Calculated properties

## B10N8AsP (space group C222)
r2SCAN meta-GGA results
ΔEf: -0.73 eV/atom

## SrMgPd2(11-20) surface (space group R-3m), 6.8 Å thick
N12 results
DOS within ~0.2 eV of EF: 0.495 states/eV per atom